Calculated properties

Within r2SCAN, hydrogen interstitial (H_i) in a-In-Ga-Zn-O with In:Ga:Zn = 1:1:4 (averaged over samples, Fermi level at EC, chemical potential from ½H2) (remark: a learned potential made the glass; the activation energy is too high, to judge by measurements) is found to have an E_form,min + E_mig (long-range), charge +1 of 0.01 eV. Within HSE06, an added N atom (bonded to 2 H at 1.01 Å and 1 C at 1.47 Å; 0.7 Å into the amorphous SiO2 from the interface at the C face (000-1) of 4H-SiC) at a C dangling bond (backed by three Si) with added NH2 (charge 0; 0.6 Å into the amorphous SiO2 from the interface at the C face (000-1) of 4H-SiC) in a stack of SiO2/4H-SiC (polar faces) (remark: one small model of the interface) is found to have a ground-state IAO charge of N of -0.66 e. An O atom (bonded to 2 In and 1 Zn; 1.97 Å from the defect) at interstitial H (charge +1; as a hydroxyl; nearest metals Ga at 2.4 Å, In at 2.6 Å, In at 2.7 Å, Zn at 2.8 Å and In at 3.0 Å) in amorphous In-Ga-Zn oxide (In:Ga:Zn = 3:1:1) was studied in r2SCAN (remark: not checked against measurements; a learned potential made the glass; without the cell's charged background, about 0.2 eV higher per unit of positive charge; with the core hole its sign may differ), where its initial-state O 1s core-level binding energy shift relative to the O average in the defect-free film equals -0.14 eV and its initial-state O 1s core-level binding energy shift relative to the same atom in the defect-free structure equals 0.20 eV. A Fe_Si center in 3C-SiC [F-43m, No. 216] (3C polytype, charge +2, spin 1, about Td symmetry, nucleus: Si with 4 C at 1.88 to 1.90 Å, 6.17 Å from the atom with the most spin, mean of 12 alike) was studied in PBEsol on HSE06 geometries (remark: may be spin-contaminated), where its Voronoi atomic spin population ρ equals 0.001 electrons. An isolated 0.43 nm thick (111) slab of OsAl [Pm-3m, No. 221] (conduction along [1-21] at 300 K, 5 layers of atoms, each face ending in aluminum) was studied in PBEsol + non-self-consistent spin-orbit coupling on rescaled r²SCAN geometries (remark: not checked against measurements; functionals differ widely on its moments), where its ballistic conductance normalised to width equals 4.93 G₀/nm, its G_ballistic/A equals 0.883 ×10¹⁵ S/m², its per-area ballistic conductance ratio (G/A)/(G/A)_bulk equals 0.707 and its σ/σ_bulk in the constant relaxation time approximation with τ = τ_bulk equals 0.425. Within CCSD(T)//ωB97X-D3(BJ), the gas-phase ion-pair formation e⁻ + SePhCl → SeCl⁻ + Ph⁺ + e⁻ (remark: not checked against measurements) is found to have a thermochemical threshold at 0 K of 8.94 eV. a near-interface N vacancy complexed with 2 F atoms for Si3N4 on the polar faces of GaN (1.4 Å deep in a-Si3N4 on N-face GaN (000-1), interface 2) was studied in HISS (remark: one site in one model; a metastable level in HSE06; the same calculation in HSE06 missed its lab check), where its +1/0 trap level above the GaN valence band edge equals 3.24 eV and its 0/-1 trap level above the GaN valence band edge equals 1.69 eV. gaseous Co(CF3)(CO)3⁻ (doublet, anion of: tricarbonyl(trifluoromethyl)cobalt) was studied in ωB97X-D3(BJ), where its zero point energy (ZPE) equals 0.981 eV.